DFT results

| compound | symmetry | system | theory | remark | result |
|---|---|---|---|---|---|
| stannite Cu2ZnSiTe4 | I-42m | vanadium-on-Zn substitution, 1 out of 5 | PBEsol+DMFT | - | largest lasting moment of a d shell in the paramagnet 3.451 μB; largest instantaneous moment of a d shell 3.599 μB |
| Mg-Y-Pd compound MgYPd2 | P4/mmm | neutral vacancy on the Mg sublattice, supercell size: 32 atoms | r2SCAN | - | mean outward shift of the defect site's first shell of neighbours 0.047 Å; largest shift of a host atom 0.211 Å |
| lanthanum palladium silver germanide La2PdAgGe2 | P-6m2 | (11-20) face, 11.0 Å slab | r2SCAN+D3(BJ)+SOC | - | calculated band gap 0.00 eV |
| Co-Pt compound CoPt3 | Pm-3m | Ni-on-Co substitution, 1 out of 8 | HSE06 | doubtful: it includes the strain energy of another functional's geometry | substitution energy 0.99 eV |
| Ti4Cu3Al | P4mm | - | HSE06 | - | density of states within about 0.4 eV of the Fermi level 0.338 states/eV per atom |
| sodium zirconium sulfide NaZrS2 | R-3m | - | LDA | doubtful: it includes the strain energy of another functional's geometry | energy of formation -1.68 eV/atom |
| tungsten molybdenum germanide WMo2Ge6 | Immm | - | LDA | doubtful: it includes the strain energy of another functional's geometry | energy of formation -0.16 eV/atom |
| V4Co2Ni3 | Fmm2 | - | r2SCAN | - | density of states within about 0.4 eV of the Fermi level 1.190 states/eV per atom; energy of mixing from V4Co5 and V4Ni5 in the I4/mmm structure 22.09 meV/atom |
| Pb2SeTe | R3m | (11-20) surface, 8.7 Å film | PBEsol | - | ionization energy 4.73 eV |
| palladium platinum antimonide PdPtSb2 | P-3m1 | neutral Pd antisite on the Sb site, supercell size: 36 atoms | WC | - | density of states within about 0.4 eV of the Fermi level 0.506 states/eV per atom |
| Cd7ZnSe5Te3 | P3m1 | neutral interstitial O, relative to the pure elements, supercell of 48 atoms | PBEsol | - | defect formation energy -0.20 eV |
| Zr-Mn-Rh compound ZrMnRh2 | P4/mmm | neutral vacancy on the Zr sublattice, supercell size: 32 atoms | PBEsol | not the ground state | density of states within about 0.4 eV of the Fermi level 0.690 states/eV per atom; spin polarisation near the Fermi level 17.62 %; net spin moment of the cell 35.78 μB; largest spin moment on one atom 3.786 μB |